Calculated properties

Q: What does r²SCAN+U give for Mn5SiO12 (space group C2/m)?
A: The spin-spiral period is 16 Å, the deviation from collinearity of the nearest mutually rotated spins in the spin spiral is 79 deg and the spin-spiral twist rate q is 231 ° per nm.

Q: What does r²SCAN+U give for tetragonal Cu3SiO4 (space group I-42m) (remark: with a gain too small to trust)?
A: The spin-spiral period is 10 Å, the deviation from collinearity of the nearest mutually rotated spins in the spin spiral is 21 deg and the spin-spiral twist rate q is 360 ° per nm.